AlBe2LiP2Se (#173) | HSE06 | calculated band gap: 2.62 eV
Nb8C (I4/mmm) | r²SCAN | magnetic moment: 0.00 μB/atom
Ru5Nb3B2 (#127) | r²SCAN | bulk modulus: 288 GPa
Mn4HTe2Br3 (#4) | HSE06 | calculated band gap: 1.04 eV
CrMn3Te6 (#163), (0001)-oriented surface | r²SCAN | surface energy: 0.41 J/m2
Al2CuPN4 (#7) | r²SCAN | formation energy: -0.95 eV/atom
Ba5CAs2 (#1) | r²SCAN | largest atomic moment: 0.06 μB | magnetisation: 0.00 T | lead of parallel spins over the best other order: 72 meV per magnetic atom
GaMn2Li (#225) | r²SCAN | calculated band gap: 0.00 eV
LaGa2P3 (Imm2) | r2SCAN+rVV10 | magnetic moment: 0.00 μB/atom
Ag2HfIrO5 (C2/m) | r²SCAN | volume: 13.0 Å³/atom
Mn2Rh3O8H (#8) | r2SCAN, by a search for non-collinear orders | net moment with spins free to turn: 0.00 μB per formula unit
Ga8MnMo (#221) | r²SCAN | largest atomic moment: 1.28 μB | magnetisation: 0.04 T | size of the spin polarisation at Fermi level: 44 % | lead of parallel spins over the best other order: 4 meV per magnetic atom